the gas-phase reaction Ru(CO)4(NCMe) → Ru(CO)3(NCMe) + CO, NCMe: acetonitrile by PBE0-D3(BJ) -> length of the Ru-C bond to the dissociating ligand before dissociation 1.940 angstrom, total bond order to the leaving ligand (Wiberg-Mayer analysis) 0.81, relaxed force constant of the breaking bond 222 N/m, q_Bader(LG), reactant (LG = leaving group) -0.22 e, De to unrelaxed fragments 177 kJ mol⁻¹
gas-phase reaction RuCpMe(CO)2 → RuCp(CO)2 + Me by PBE0-D3(BJ) -> length of the Ru-C bond to the dissociating ligand before dissociation 2.134 angstrom, total bond order to the leaving ligand (Wiberg-Mayer analysis) 0.71, relaxed force constant of the breaking bond 196 N/m, q_Bader(LG), reactant (LG = leaving group) -0.22 e, De to unrelaxed fragments 277 kJ mol⁻¹